Crystal & Symmetry & System & Functional & Result \\
\hline
GaBAsSb & Pmm2, orthorhombic & - & r2SCAN & longest distance from Sb to its first shell of neighbours 2.562 Å \\
InAl3P3Sb & Pmm2, orthorhombic & biaxially strained by -1.5% in the (001) plane & HSE06 & longest distance from Sb to its first shell of neighbours 2.597 Å; strain normal to the (001) plane 1.488 % \\
SbNO & Cc, monoclinic & biaxially strained by +0.5% in the (001) plane & r2SCAN & longest distance from Sb to its first shell of neighbours 1.941 Å; strain normal to the (001) plane -0.546 % \\
GaAl3AsSb3 & Amm2, orthorhombic & pressure: 1 GPa & HSE06 & longest distance from Sb to its first shell of neighbours 2.660 Å; change in volume -1.633 % \\
Sr2CdSb2 & Cmc21, orthorhombic & uniaxial strain ε = -0.5% along [001] & HSE06 & longest distance from Sb to its first shell of neighbours 3.444 Å; mean transverse strain 0.120 % \\
BaCaBeSb2 & Cmc21 & +0.8% biaxial strain in the (100) plane & r2SCAN & longest distance from Sb to its first shell of neighbours 2.716 Å; strain normal to the (100) plane -0.514 % \\